Within r2SCAN+rVV10, the band of the umbrella of CH3 bonded to O (3 modes per cell) at the reacting site after the step Hf-O-H* + Ti(OMe)4 → Hf-O-Ti(OMe)3* + MeOH (earlier: HfCl4 binds at O-H and loses Cl as HCl, then H2O replaces the grafted group's Cl with OH, releasing HCl (three times)) on low-cristobalite SiO2(101) (single-silanol coverage: 4.9 nm⁻²) (A_cell = 1.6 nm²) (remark: such values missed their lab check in r2SCAN+rVV10; the product may have lower forms) is found to have a lowest harmonic frequency in the band of 1460 cm-1 and a position of the band's highest-lying mode in the harmonic approximation of 1466 cm-1.